{"formula": "cadmium tin diphosphide chalcopyrite", "xc": "perturbation theory (r²SCAN)", "high-frequency dielectric constant ε∞ used in the AMSET calculation": 10.7}
{"formula": "Hf3MoZn2", "sg": "P-3m1", "case": "(01-12) surface plane", "xc": "r2SCAN", "workfunction [eV]": 4.38}
{"formula": "MgGa2SiN4", "sg": "I-42m", "xc": "HSE06", "calculated band gap [eV]": 4.24}
{"formula": "HgZn2Se3", "sg": "Cc", "xc": "r²SCAN+rVV10", "density ρ [g/cm³]": 6.45, "energy relative to competing phases [meV per atom]": 15, "crystal binding energy relative to isolated atoms [eV per atom]": 2.66}
{"formula": "HfTiN", "sg": "C2/m", "xc": "r2SCAN", "calculated band gap [eV]": 0.00}
{"formula": "Ba2La2MgZr3O12", "sg": "P1", "case": "(-112) surface plane", "xc": "r2SCAN", "surface energy γ [J/m^2]": 1.24}
{"formula": "Sc7Ge2Te2", "sg": "Imm2", "case": "gap: HSE06, wavelength: 365, period: 100, width: 30, height: 150", "xc": "PBEsol, with independent particles", "index of refraction of the film at 365 nm": 2.57, "imaginary part of the film's refractive index at 365 nm": 1.92}
{"formula": "K2Mo2O7", "sg": "P-1", "xc": "r2SCAN", "ΔHf [eV per atom]": -2.25}
{"formula": "ordered ScSe0.8S0.2", "sg": "I4/m", "xc": "PBEsol", "ΔHf [eV per atom]": -1.75}
{"formula": "IrSb6O12", "sg": "R-3", "xc": "r2SCAN", "density ρ [g/cm³]": 6.13, "energy relative to competing phases [meV per atom]": 213, "crystal binding energy relative to isolated atoms [eV per atom]": 4.18}
{"formula": "ordered ScSe0.75S0.25", "sg": "R-3m", "case": "spin-orbit: if heavy", "xc": "r2SCAN", "r2SCAN logarithmically averaged phonon energy ħω_log, with the spin-orbit coupling correction if any [meV]": 14.6, "defect-free London length λL calculated with r2SCAN, including the spin-orbit correction if any [nm]": 68, "clean-limit coherence length (r2SCAN, with any SOC correction) [nm]": 125, "spread of the SC gap Δ(k) over the FS (r2SCAN, incl. any SOC correction) [%]": 58, "electron–phonon coupling constant times mean square phonon energy (r2SCAN, including any spin–orbit correction) [meV²]": 198}
{"formula": "Pt3Se4", "sg": "R-3m", "xc": "r²SCAN+D4", "volume [Å³ per atom]": 20.1}
{"formula": "sodium iron double tungstate (NaFeW2O8)", "sg": "P2/c", "xc": "r²SCAN+U", "total magnetic moment per atom [Bohr magnetons per atom]": 0.00}
{"formula": "Gd3InO6", "sg": "Ia-3", "case": "gap: HSE06, wavelength: 589, thickness: 500", "xc": "r²SCAN with independent particles and HSE06's gap, where absorption reaches 1 per μm", "remark": "by direct transitions alone, 0.11 eV above the indirect gap", "optical absorption edge taken at α = 1 μm⁻¹ [eV]": 3.76}
{"formula": "Cu2InGaSeS3", "sg": "P1", "xc": "r2SCAN", "largest eigenvalue of κ_lat (r2SCAN, phonon BTE, T = 300 K) [W m-1 K-1]": 7.30}
{"formula": "In3CrO6", "sg": "R-3", "xc": "r2SCAN", "Λ at κ_cum/κL = 0.5 (r2SCAN phonon BTE, 300 K) [nm]": 149.6, "Γ_4ph/Γ_total of heat-carrying phonons at 300 K (r2SCAN, BTE) [%]": 3.2, "increase in κL from natural abundance to isotopically pure at 300 K in r2SCAN [%]": 0.1}
{"formula": "P4ON6", "sg": "Pnnm", "xc": "r2SCAN", "density ρ [g/cm³]": 2.59, "energy relative to competing phases [meV per atom]": -4, "crystal binding energy relative to isolated atoms [eV per atom]": 4.76}
{"formula": "AlTi4N3 MAX phase", "xc": "r2SCAN", "electron–phonon coupling constant times mean square phonon energy (r2SCAN, including any spin–orbit correction) [meV²]": 240, "r2SCAN logarithmically averaged phonon energy ħω_log, with the spin-orbit coupling correction if any [meV]": 36.3, "depairing current density Jd of the defect-free crystal [MA/cm²]": 0.00}
{"formula": "RuO2", "sg": "P42/mnm", "xc": "r2SCAN", "density ρ [g/cm³]": 7.03, "energy relative to competing phases [meV per atom]": -208, "crystal binding energy relative to isolated atoms [eV per atom]": 5.19, "N(EF) [per eV per atom]": 0.38, "measured": "density = 6970 kg/m³, or 6.97 g/cm³ (tetragonal, 298 K), cohesive energy = 5.02 eV per atom (heats of formation)"}
{"formula": "Rb2As3", "sg": "Fmmm", "xc": "strained cells' levels (r²SCAN, without spin-orbit coupling)", "deformation potential constant E1 for electrons [eV]": 1.3}
{"formula": "SrTiN2", "sg": "P4/nmm", "xc": "HSE06", "total magnetic moment per atom [Bohr magnetons per atom]": 0.00}
{"formula": "ordered Mg0.5Cd0.5Te0.5Se0.5", "sg": "R3m", "xc": "AMSET without the carriers' screening of phonons (r²SCAN's bands fitted to HSE06's, with spin-orbit coupling)", "AMSET-calculated hole mobility μh at 600 K [cm²/(V s)]": 28, "(S²σ)_max for hole doping (AMSET, T = 600 K) [μW/(cm K²)]": 6.1, "AMSET thermopower at 600 K for 10¹⁹ cm⁻³ hole doping [μV/K]": 325, "p-type zT_max at 600 K for an assumed κ_lat": 0.31, "second-best-axis μp at 600 K computed with AMSET [cm²/(V s)]": 41, "polar optical phonon scattering rate of holes in the pure crystal at 600 K [per ps]": 134.6}
{"formula": "La2Rh2Sn", "sg": "P4/mbm", "case": "(201) surface plane", "xc": "r2SCAN", "surface energy γ [J/m^2]": 0.87}
{"formula": "orthorhombic MnFeP", "sg": "Pnma", "xc": "G₀W₀@PBEsol", "τe at 2 eV (G₀W₀, PBEsol starting point) [fs]": 3.1, "hot-electron inelastic scattering length at 2 eV by G0W0 starting from PBEsol [nm]": 0.7, "hot-electron inelastic scattering length at 5 eV by G0W0 starting from PBEsol [nm]": 0.7, "τh at 2 eV (G₀W₀, PBEsol starting point) [fs]": 2.6, "hole inelastic mean free path at 2 eV (G0W0 on top of PBEsol) [nm]": 0.3, "ratio of majority-spin to minority-spin electron inelastic mean free paths at 2 eV (G0W0 on PBEsol)": 5.1}